## dissociation of SiH3F* into SiH2F* and H* on Si-terminated hexagonal MoSi2(10-11)
rev-vdW-DF2 results
remark: the saddle is mainly another motion than the bond's breaking
Si-H bond length in the transition state (breaking bond): 1.52 Å
modulus of the imaginary harmonic frequency of the transition structure on a rigid slab: 56 cm^-1
transition-state net Bader charge of the adsorbate: -0.04 e
ΔE_ZPE‡ for the forward reaction: -0.02 eV

## ZrO2 (P42/nmc), Ba on Zr's site
r²SCAN with HSE06 band edges results
remark: a further charge may be stable
highest thermodynamically stable charge state: 0.00 e
lowest thermodynamically stable charge state: -2 e

## indium zinc oxide (amorphous, 1 In per 3 Zn), metal with the most spin at an O vacancy (charge +1)
DFT-r2SCAN results
remark: not checked against measurements; a learned potential made the glass; the isotropic part lacks core polarization; such forms are almost never the stable ones; most sites may ionize in a larger cell; some sites ionize in HSE06
isotropic ⁶⁷Zn hyperfine coupling (mean over 10 sites where that is Zn): 245 MHz
isotropic ⁶⁷Zn hyperfine coupling (lowest of 10 sites where that is Zn): 158 MHz
isotropic ⁶⁷Zn hyperfine coupling (highest of 10 sites where that is Zn): 320 MHz
scatter (1σ) of the isotropic ⁶⁷Zn hyperfine coupling (over 10 sites where that is Zn): 51 MHz

## intermetallic Ca5Pb3 (P6_3/mcm, no. 193), r2SCAN-relaxed structure
DFT-PBEsol results
ρ₀λ product along a (constant mean free path approximation): 65.3 ×10⁻¹⁶ Ω m²
(ρ₀λ)_c, constant mean free path: 18.0 ×10⁻¹⁶ Ω m²
resistivity times electron mean free path (same λ for all states, from the directional mean of the conductivity): 34.8 ×10⁻¹⁶ Ω m²

## amorphous InGaZnO4 of low density (5.24 g/cm³), Zn atom (bonded to 4 O; 3.41 Å from the defect) at an O vacancy (charge +2; the missing O was bonded to 1 In, 1 Ga and 1 Zn; nearest metals In at 1.8 Å, Zn at 2.1 Å, Ga at 2.5 Å, Zn at 2.8 Å and Zn at 3.1 Å)
HSE06 on r²SCAN geometries results
remark: such values missed their lab check; a learned potential made the glass; includes a lasting rearrangement of the glass
⁶⁷Zn NMR quadrupolar coupling parameter C_Q: 41.2 MHz

## amorphous SiO2 with 4.1 OH per nm², reaction O-H* + Zr(NMe2)4 → O-Zr(NMe2)3* + HNMe2 (Zr(NMe2)4 = tetrakis(dimethylamido)zirconium) at a full inhibitor layer of bis(dimethylamino)dimethylsilane (bound by SiMe2(NMe2)2 + H* → SiC4H12N* + C2H7N; 2.1 per nm²), less one molecule per cell,, 1.45 nm² cell, gas at 10 Pa
transition-state theory on rev-vdW-DF2//r²SCAN+rVV10 results
remark: not checked against measurements; an upper limit; one patch of a glass that a learned potential made; the reference layer relaxed to a lower form; the slab has a lower form; with estimated vibrations
Arrhenius activation energy for desorption of the gaseous product at 250 °C: 0.46 eV
log10 k in s⁻¹ for the product desorption step at 250 °C: 13.0
log10 of the reactive sticking coefficient at 250 °C: 0.0

## amorphous SiN:H network in which H makes up 20% of the atoms (Si44N62H26 cell), reaction Si-H + H2S → Si-SH + H2 of one molecule with one Si-H bond, at one Si–H bond of length 1.47 Å chosen for a low saddle-point energy, with nearest neighbours 1 H and 3 N for the attacked atom and 1 Si for the leaving atom
PBE0-D3(BJ) on r²SCAN+rVV10 geometries results
remark: barely checked against measurements; the glass is a bond-switching model; other bonds change too; probably about 0.2 eV too low, to judge by coupled cluster on molecules
TS energy (relative to the isolated molecule and bare glass): 1.30 eV
ETS − E(lowest state of the molecule beside the bond): 2.10 eV

## hydrogenated a-SiCN containing 21 atom % H (Si46N32C26H28 supercell), reaction Si-C + H2O → Si-OH + H-C of one molecule with one Si-C bond, at one 1.92 Å bond picked as typical, with the attacked Si bonded to 1 H, 1 N and 2 C, and the leaving C to 4 Si at angles of 97°, 111° and 119° to the bond
r²SCAN on r²SCAN+rVV10 geometries results
remark: not checked against measurements; the glass is a bond-switching model; this glass's gap and easiest reactions may be those of defects
encounter complex energy relative to the infinitely separated molecule and glass: -0.31 eV

## α-AlF3(01-12) with a single AlF3 ad-unit, added Al atom (originally bonded to 5 F) carrying 1 TMEDA (TMEDA = tetramethylethylenediamine), 1.92 nm^2 surface supercell
r²SCAN+rVV10 results
Bader charge of the Al atom: 2.59 e
total Bader charge on the ligands: 0.14 e
outward movement of the Al atom: 0.65 Å
d_min(Al–surface): 1.75 Å
Nb(Al–surface), remaining: 2

## a bilayer of α-In2Se3-type In2S3 (fourfold side down) on α-In2Se3-type In2S3 (fourfold side up) in AcBbA BcCaB stacking, sites lettered from the bottom, anions in capitals, in an applied vertical field D/ε0, positive upward, atoms held fixed, steps are vacuum above minus below, without the applied field's own drop
DFT (LDA) results
remark: not checked against measurements
Δφ (D/ε0 = 2 V/nm): 3139.6 mV

## amorphous InGaZnO_x (In/Ga/Zn molar ratio 3/1/1), In atom (bonded to 4 O and 1 H; to 5 O without the defect; 2.14 Å from the defect) at interstitial H (charge -1; as H on metal; nearest metals In at 1.7 Å, In at 2.1 Å, In at 3.1 Å, In at 3.5 Å and Ga at 4.0 Å)
LAK on r²SCAN geometries results
remark: such values missed their lab check, which had only other elements; a learned potential made the glass; usually not the lowest form at this charge; includes a lasting rearrangement of the glass
¹¹⁵In nuclear quadrupole coupling constant (C_Q): 210 MHz

## gas-phase ion-pair formation e⁻ + GaMeF → GaF⁺ + CH3⁻ + e⁻
r²SCAN-D4//ωB97X-D3(BJ) results
remark: not checked against measurements
thermodynamic threshold energy at 0 K: 11.36 eV

## gaseous TaCl3(NEtMe)⁻, anion of: trichloro(ethylmethylamido)tantalum
ωB97M-V//ωB97X-D3(BJ) results
remark: a ground state's spin is unsure; spin-contaminated
spin degeneracy of the electronic ground state: 1

## Si, Re substitutional, charge 0, spin 1/2, about D2d symmetry, nucleus: Re with 4 Si at 2.37 Å, part of the defect and with the most spin
PBEsol on HSE06 geometries results
remark: another electronic state than HSE06's; not a gapped ground state in this method
∫(ρ↑ − ρ↓) dV over the atom's Voronoi cell: 0.021 electrons

## the gas-phase dissociation Hf(SH)2 → Hf(SH) + SH
PBE0-D3(BJ)//ωB97X-D3(BJ) results
remark: not checked against measurements
energy required to break the bond at T = 0 K: 4.09 eV

## an adlayer of atomic H on Co(0001), 0.85 nm² cell
RPBE//rev-vdW-DF2 results
remark: not checked against measurements
average formation energy per adsorbate at a coverage of 1.2 nm⁻², relative to gas-phase H2: -0.44 eV
average formation energy per adsorbate at a coverage of 4.7 nm⁻², relative to gas-phase H2: -0.37 eV
average formation energy per adsorbate at a coverage of 7.1 nm⁻², relative to gas-phase H2: -0.37 eV
average formation energy per adsorbate at a coverage of 9.4 nm⁻², relative to gas-phase H2: -0.36 eV
average formation energy per adsorbate at a coverage of 11.8 nm⁻², relative to gas-phase H2: -0.33 eV
average formation energy per adsorbate at a coverage of 14.1 nm⁻², relative to gas-phase H2: -0.31 eV